{"formula": "Mo4Pt", "sg": "R-3m", "xc": "DFT (PBEsol)", "C33 [GPa]": 483.0, "C44 [GPa]": 96.02, "direction-averaged Drude plasma frequency [eV]": 4.830, "in-plane Drude plasma frequency [eV]": 4.599, "ρ × λ (directional average) [10⁻¹⁶ Ω m²]": 10.19, "basal-plane ρλ [10⁻¹⁶ Ω m²]": 10.80}
{"formula": "Hf4Al2CN", "sg": "P-3m1", "xc": "DFT (PBEsol)", "C33 [GPa]": 259.7, "C44 [GPa]": 121.7, "polycrystalline Poisson's ratio ν (Hill average)": 0.210, "longitudinal sound velocity v_l (polycrystalline) [km/s]": 5.377, "v_t (polycrystal) [km/s]": 3.258, "elastic-constant Debye temperature T_D [K]": 427.0}
{"formula": "BaLaAl2Ge2", "sg": "P-3m1", "xc": "DFT (PBEsol)", "C33 [GPa]": 83.75, "C44 [GPa]": 48.87, "direction-averaged Drude plasma frequency [eV]": 3.212, "in-plane Drude plasma frequency [eV]": 3.503, "Drude plasma energy ħω_p along the c axis [eV]": 2.531, "ρ × λ (directional average) [10⁻¹⁶ Ω m²]": 23.80}
{"formula": "LaZrB4", "sg": "P6/mmm", "xc": "DFT (PBEsol)", "C33 [GPa]": 391.8, "C44 [GPa]": 176.6, "polycrystalline Poisson's ratio ν (Hill average)": 0.143, "longitudinal sound velocity v_l (polycrystalline) [km/s]": 7.952, "v_t (polycrystal) [km/s]": 5.134, "elastic-constant Debye temperature T_D [K]": 739.9}
{"formula": "Na7TaO6", "sg": "R3", "xc": "DFT (PBEsol)", "C33 [GPa]": 102.4, "C44 [GPa]": 39.45, "polycrystalline Poisson's ratio ν (Hill average)": 0.408}
{"formula": "BaZn2Al2", "sg": "P4/mmm", "xc": "DFT (PBEsol)", "C33 [GPa]": 96.45, "C44 [GPa]": 53.64, "direction-averaged Drude plasma frequency [eV]": 5.095, "in-plane Drude plasma frequency [eV]": 5.456, "Drude plasma energy ħω_p along the c axis [eV]": 4.282, "ρ × λ (directional average) [10⁻¹⁶ Ω m²]": 14.62}
{"formula": "MoVAl6", "sg": "P4/mmm", "xc": "hybrid DFT (HSE06)", "C33 [GPa]": 277.5, "C44 [GPa]": 106.8, "polycrystalline Poisson's ratio ν (Hill average)": 0.234}
{"formula": "Ta2WNb2", "sg": "I4mm", "xc": "DFT (PBEsol)", "C33 [GPa]": 304.7, "C44 [GPa]": 45.46, "direction-averaged Drude plasma frequency [eV]": 7.848, "in-plane Drude plasma frequency [eV]": 8.191, "Drude plasma energy ħω_p along the c axis [eV]": 7.113, "ρ × λ (directional average) [10⁻¹⁶ Ω m²]": 5.087}
{"formula": "Cd2HgO3", "sg": "R-3m", "xc": "DFT (PBEsol)", "C33 [GPa]": 251.4, "C44 [GPa]": 1.04, "polycrystalline Poisson's ratio ν (Hill average)": 0.446}
{"formula": "Cd6HgTe7", "sg": "R3m", "xc": "DFT (PBEsol)", "C33 [GPa]": 67.73, "C44 [GPa]": 12.25, "polycrystalline Poisson's ratio ν (Hill average)": 0.347, "longitudinal sound velocity v_l (polycrystalline) [km/s]": 3.136, "v_t (polycrystal) [km/s]": 1.519, "elastic-constant Debye temperature T_D [K]": 156.5}
{"formula": "Ti4Nb3", "sg": "R-3m", "xc": "DFT (PBEsol)", "C33 [GPa]": 183.5, "C44 [GPa]": 17.04, "polycrystalline Poisson's ratio ν (Hill average)": 0.412, "longitudinal sound velocity v_l (polycrystalline) [km/s]": 5.065, "v_t (polycrystal) [km/s]": 1.959, "elastic-constant Debye temperature T_D [K]": 257.9}
{"formula": "Sn2Ge2STe3", "sg": "R3m", "xc": "DFT (PBEsol)", "C33 [GPa]": 52.76, "C44 [GPa]": 34.11, "polycrystalline Poisson's ratio ν (Hill average)": 0.239, "longitudinal sound velocity v_l (polycrystalline) [km/s]": 3.579, "v_t (polycrystal) [km/s]": 2.096, "elastic-constant Debye temperature T_D [K]": 231.3}
{"formula": "Ba4BiTe2Br", "sg": "I4/mmm", "xc": "PBEsol+D3", "C33 [GPa]": 74.45, "C44 [GPa]": 8.65, "polycrystalline Poisson's ratio ν (Hill average)": 0.274, "longitudinal sound velocity v_l (polycrystalline) [km/s]": 3.096, "v_t (polycrystal) [km/s]": 1.727, "elastic-constant Debye temperature T_D [K]": 166.5}
{"formula": "LaHg3Al", "sg": "I4mm", "xc": "hybrid DFT (HSE06)", "C33 [GPa]": 106.7, "C44 [GPa]": 36.69, "polycrystalline Poisson's ratio ν (Hill average)": 0.293, "longitudinal sound velocity v_l (polycrystalline) [km/s]": 3.288, "v_t (polycrystal) [km/s]": 1.779, "elastic-constant Debye temperature T_D [K]": 204.4}
{"formula": "SrZnPdGe2", "sg": "I-4m2", "xc": "DFT (PBEsol)", "C33 [GPa]": 135.5, "C44 [GPa]": 37.27, "direction-averaged Drude plasma frequency [eV]": 5.175, "in-plane Drude plasma frequency [eV]": 4.841, "Drude plasma energy ħω_p along the c axis [eV]": 5.785, "ρ × λ (directional average) [10⁻¹⁶ Ω m²]": 14.62}
{"formula": "ordered Sn1.5Ge1.5N4", "sg": "R-3m", "xc": "DFT (PBEsol)", "C33 [GPa]": 428.9, "C44 [GPa]": 103.0, "polycrystalline Poisson's ratio ν (Hill average)": 0.258, "H_V (empirical estimate) [GPa]": 17.32, "longitudinal sound velocity v_l (polycrystalline) [km/s]": 7.076, "v_t (polycrystal) [km/s]": 4.040}
{"formula": "Ag2CuPbTe4", "sg": "I-42m", "xc": "DFT (PBEsol)", "C33 [GPa]": 57.56, "C44 [GPa]": 16.94, "polycrystalline Poisson's ratio ν (Hill average)": 0.398, "longitudinal sound velocity v_l (polycrystalline) [km/s]": 3.057, "v_t (polycrystal) [km/s]": 1.259, "elastic-constant Debye temperature T_D [K]": 135.6}
{"formula": "IrB4", "sg": "R-3m", "xc": "DFT (PBEsol)", "C33 [GPa]": 775.9, "C44 [GPa]": 147.2, "direction-averaged Drude plasma frequency [eV]": 4.461, "in-plane Drude plasma frequency [eV]": 4.362, "Drude plasma energy ħω_p along the c axis [eV]": 4.653, "ρ × λ (directional average) [10⁻¹⁶ Ω m²]": 11.88}
{"formula": "Rh2PdZn3", "sg": "P4/mmm", "xc": "DFT (PBEsol)", "C33 [GPa]": 254.9, "C44 [GPa]": 107.6, "polycrystalline Poisson's ratio ν (Hill average)": 0.319, "longitudinal sound velocity v_l (polycrystalline) [km/s]": 5.258, "v_t (polycrystal) [km/s]": 2.714, "elastic-constant Debye temperature T_D [K]": 381.8}
{"formula": "ordered Cd0.25Mg0.75O", "sg": "P-4m2", "xc": "hybrid DFT (HSE06)", "C33 [GPa]": 142.2, "C44 [GPa]": 62.99, "polycrystalline Poisson's ratio ν (Hill average)": 0.350, "longitudinal sound velocity v_l (polycrystalline) [km/s]": 6.573, "v_t (polycrystal) [km/s]": 3.158, "elastic-constant Debye temperature T_D [K]": 451.2}
{"formula": "CaIr2SiPb", "sg": "I4mm", "xc": "hybrid DFT (HSE06)", "C33 [GPa]": 128.3, "C44 [GPa]": 53.12, "polycrystalline Poisson's ratio ν (Hill average)": 0.251, "longitudinal sound velocity v_l (polycrystalline) [km/s]": 4.085, "v_t (polycrystal) [km/s]": 2.357, "elastic-constant Debye temperature T_D [K]": 288.6}
{"formula": "BeAg2SnS4", "sg": "I-42m", "xc": "DFT (PBEsol)", "C33 [GPa]": 105.0, "C44 [GPa]": 28.59, "polycrystalline Poisson's ratio ν (Hill average)": 0.356, "longitudinal sound velocity v_l (polycrystalline) [km/s]": 4.574, "v_t (polycrystal) [km/s]": 2.161, "elastic-constant Debye temperature T_D [K]": 264.6}
{"formula": "TiHfSb", "sg": "I4/mmm", "xc": "DFT (PBEsol)", "C33 [GPa]": 219.6, "C44 [GPa]": 17.45, "polycrystalline Poisson's ratio ν (Hill average)": 0.378, "longitudinal sound velocity v_l (polycrystalline) [km/s]": 4.004, "v_t (polycrystal) [km/s]": 1.771, "elastic-constant Debye temperature T_D [K]": 218.8}
{"formula": "Ir2Ni2GeSi", "sg": "P4mm", "xc": "DFT (PBEsol)", "C33 [GPa]": 391.2, "C44 [GPa]": 46.16, "direction-averaged Drude plasma frequency [eV]": 3.430, "in-plane Drude plasma frequency [eV]": 3.257, "Drude plasma energy ħω_p along the c axis [eV]": 3.753, "ρ × λ (directional average) [10⁻¹⁶ Ω m²]": 11.54}